When monoclinic AlGa$_5$NP$_2$As$_3$ (space group Cm) is calculated with PET-MAD-S 1.6 (machine-learned potential), the G$_{VRH}$ is 50.18 GPa, the Hill-averaged Young's modulus is 124.8 GPa, the highest phonon frequency at q = 0 for the cell used in the calculation is 480.6 cm^-1, the energy relative to the composition-weighted average of Ga$_6$NP$_2$As$_3$ and Al$_6$NP$_2$As$_3$ in their Cm forms is -24.42 meV/atom, the Poisson's ratio from the Hill-averaged bulk and shear moduli is 0.244 and the calculated Vickers hardness (empirical relation) is 7.578 GPa.

We ran HSE06@PBE on a 2D slab of ordered Hf$_{0.5}$Zr$_{0.5}$Se$_{0.75}$S$_{1.25}$ and found that its ionization energy is 6.35 eV.

We ran r²SCAN on orthorhombic LiAgCl$_2$ (space group Pmmn) and found that its computed electronic band gap is 2.79 eV.

When orthorhombic Pb$_3$BaHF$_7$ (space group Amm2) is calculated with GGA-PBEsol, the computed electronic band gap is 3.36 eV.

We ran MACE-MPA-0 (machine-learned potential) on trigonal SnCd$_2$Se$_2$Te (space group P-3m1) and found that its average volume per atom is 26.7 Å3/atom.

When the rutile magnesium difluoride (100) surface (slab thickness = 6.9 Å) is calculated with GGA-PBEsol, the surface energy per unit area is 0.77 J/m2.

We ran GGA-PBE on a (100)-oriented surface of orthorhombic TiSi (titanium monosilicide) (space group Cmmm) (slab thickness = 3.7 Å) and found that its electron work function is 3.72 eV.

We ran GGA-PBE on the (010) surface of Al4PAs3 (space group Cm) (8.0 Å film) and found that its ionization energy is 5.45 eV.